DFT results

The (101) surface of Ba3In2O6 (I4/mmm) (8.2 Å film) was studied in DFT (PBEsol), where its ionization potential equals 4.60 eV.
A neutral Ti interstitial in Ti2BSn (P63/mmc) (32-atom cell, from the pure elements) was studied in DFT (PBEsol), where its ΔE$_{f}$ equals 4.26 eV.
Within DFT (PBE), MnS (I-4m2) is found to have a largest local magnetic moment (spin contribution) of 3.840 μ_B. In the lab, MnS (α, Fm-3m) shows an ordered moment of 5 μB (for Mn, 4.2 K).
Within DFT (r2SCAN), a neutral Li interstitial in CuPt-ordered In2PAs (R3m) (28-atom cell) is found to have a displacement d$_{max}$ of the most displaced host atom of 0.072 angstrom.
A (110) film of CdSe (about 9 Å thick, with S for the outermost Se) was studied in HSE06@PBE, where its electron affinity equals 4.23 eV.
Within DFT (PBE), a neutral As interstitial in Al$_{5}$GaP$_{2}$As$_{4}$ (Cm, No. 8) (36-site supercell, all Δμ = 0 relative to the elemental phases) is found to have a ΔE$_{f}$ of 3.42 eV.
The neutral Ge vacancy in Ge$_{3}$Si$_{3}$N$_{8}$ (R3, No. 146) (28-site supercell, all Δμ = 0 relative to the elemental phases) was studied in DFT (PBEsol), where its ΔE$_{f}$ equals 8.50 eV.
Cd$_{4}$S$_{3}$O (P-43m, No. 215) was studied in DFT (PBEsol), where its enthalpy of formation equals -0.69 eV per atom.